Simulation summary

| compound | system | functional | result |
|---|---|---|---|
| polar orthorhombic (Pca21) ZrO2 with Mg on 3.12% of the cation sites, compensating vacancies on 1.56% of the O sites and uncompensated vacancies on 3.12% of the O sites | stress-free, one quasi-random Zr31MgO61 cell, uniform polarization reversal with oxygen crossing the cation planes, through Pbcm | r2SCAN+rVV10 | volume per cation site (at the transition state) 32.79 Å³; computed band gap (at the transition state) 1.19 eV |
| antipolar orthorhombic (Pbca) Hf0.5Zr0.5O2 with Y on 9.38% of the cation sites and V on 9.38% of the cation sites | stress-free, one quasi-random Hf13Zr13Y3V3O64 cell | r2SCAN+rVV10 | volume per cation site 33.12 Å³ |